Simulation summary

molybdenum phosphide (MoP) (P-6m2), vacancy-mediated migration of Ag, on the Mo sublattice, in a pair with one Mo vacancy by optB86b-vdW on r²SCAN geometries (remark: not checked against measurements; a structure wasn't relaxed in its final electronic state) => E_b(solute–vacancy), with E_b > 0 for attraction 0.24 eV
Mo3Al intermetallic (Pm-3n), vacancy-mediated migration of Li, on the Mo sublattice, in a pair with one Mo vacancy by optB86b-vdW on r²SCAN geometries (remark: not checked against measurements) => E_b(solute–vacancy), with E_b > 0 for attraction 0.72 eV